DFT results

DFT (r2SCAN) gives PtAu2 (space group P-3m1) a density of 19.56 g/cm³, an energy above the lowest-energy combination of other phases of 15 meV per atom, an E_coh per atom of 4.13 eV atom⁻¹ and a N(EF) of 0.41 per eV per atom.
DD-RSH-CAM with spin-orbit coupling gives Ba2ZnS3 (space group Pnma) an offset of the lowest direct gap above the band gap calculated with DD-RSH-CAM of 0.00 eV.